First-principles data

We ran DFT (PBEsol) on ZnZr$_3$ (space group Pmmn) and found that its volume is 20 Å³ per atom. When AgZrZn2 (space group P4/mmm) is calculated with SOGGA, the lowest optical phonon at the zone centre (negative if imaginary) is 121.0 cm⁻¹.